Formula	Case	Theory	Remark	Result
V_O + SH complex near the a-SiO₂/a-InGaZnO₄ interface	1.3 Å from interface 1 on the amorphous InGaZnO₄ side	HSE06	one site in one model; a lower structure may be missing; the passivant doesn't stay bonded at the defect; includes a wider rearrangement of the stack; an unsure charge correction; not checked against measurements	passivation reaction energy (negative if exothermic) exchanging atoms with orthorhombic S8 and H2 molecules (Fermi level at mid-gap of amorphous InGaZnO4) -2.40 eV; passivation reaction energy (negative if exothermic) from H2S, releasing 1/2 H2 (Fermi level at mid-gap of amorphous InGaZnO4) -1.98 eV
SiO₂/Si₀.₇₅Ge₀.₂₅(110) strained to Si	Si dangling bond (backed by three Si, a centre of the Pb family) with added SH near the interface, within Si₀.₇₅Ge₀.₂₅, 0.8 Å from interface no. 2	r2SCAN	one site in one model; the site was built around H, so may be tight; a lower structure may be missing; not checked against measurements	passivation reaction energy (negative if exothermic) exchanging atoms with orthorhombic S8 and H2 molecules (Fermi level at mid-gap of Si0.75Ge0.25) -0.43 eV; passivation reaction energy (negative if exothermic) from H2S, releasing 1/2 H2 (Fermi level at mid-gap of Si0.75Ge0.25) -0.15 eV